Simulation summary

## FrMnBr$_3$ (P6$_3$/mmc), Cl$_\text{Br}$, 1 in 18
GGA-PBEsol results
remark: not the ground state
substitution energy E$_{sub}$: -0.30 eV

## In$_3$N$_2$P (P1), Si$_\text{N}$ (site 2 of 4), 1 in 16
r²SCAN results
remark: doubtful
substitution energy E$_{sub}$: 1.64 eV